Computed values

compound	case	theory	electron affinity (EA) [eV]
Sb2SSe2	nanosheet, 180°-twisted bilayer, Se-on-Se stacking	HSE03	4.78